Simulation summary

r2SCAN+D4 run on Cl4 N1 V1 in #2 finished: density = 2.49 g/cm³, energy above competing phases = 290 meV/atom
DFT-r2SCAN run on LiGe2N3 in Cmc21 finished: density = 4.86 g/cm³, cohesive energy = 4.40 eV/atom
r2SCAN+rVV10 run on H7 Ir1 Sr1 in #11 finished: density = 5.56 g/cm³, energy above competing phases = -15 meV/atom, cohesive energy = 3.31 eV/atom
DFT-r2SCAN run on Ba3 Hg3 Tb1 Tl1 in #99 finished: density = 8.59 g/cm³, energy above competing phases = 34 meV/atom, states at Fermi level = 0.74 per eV per atom
DFT-r2SCAN run on B4 Cr1 Zr1 in #65 finished: density = 5.70 g/cm³, energy above competing phases = -14 meV/atom, cohesive energy = 6.38 eV/atom, states at Fermi level = 0.22 per eV per atom
DFT-r2SCAN run on Br3 Nd1 O3 Y2 in #129 finished: density = 5.22 g/cm³, energy above competing phases = 8 meV/atom
DFT-r2SCAN run on B1 Co2 in #140 finished: density = 8.28 g/cm³, cohesive energy = 5.40 eV/atom, states at Fermi level = 0.41 per eV per atom; vs lab value: density 8100 kg/m³
r2SCAN+rVV10 run on Al1 Te2 Tl1 in #140 finished: density = 6.52 g/cm³, energy above competing phases = -100 meV/atom, cohesive energy = 3.33 eV/atom